compound, space group, case, functional, result
Ni₃Ga₂Al(101̄0), P3̄m1, 10.5 Å slab, DFT (PBEsol), density of states within about 0.2 eV of the Fermi energy 0.518 states/eV per atom
Fe₄Ni₅, Immm, -, DFT (PBEsol), density of states within about 0.2 eV of the Fermi energy 0.899 states/eV per atom; spin polarisation in the vicinity of the Fermi level -63.15 %; largest on-site spin moment 2.615 Bohr magnetons
PdAu2Sn4, C2/m, "(010) surface, 8.3 Å film", DFT (PBEsol), density of states within about 0.2 eV of the Fermi energy 0.486 states/eV per atom
Sc₂Au₃Ag, -, "film with its surfaces parallel to the (110) planes, thickness ~12 Å, Li replacing the outermost Ag atoms", DFT (PBEsol), density of states within about 0.2 eV of the Fermi energy 0.579 states/eV per atom